First-principles data

We ran MACE-MPA-0 (machine-learned potential) on MoAu5 (space group P-62m, hexagonal) (biaxial ε∥ = +1%, (0001) plane) and found that its volume is 17.7 Å³/atom.
We ran r2SCAN on Hf5MnCo4 (space group P4/mmm, tetragonal) and found that its energy of formation is -0.35 eV/atom.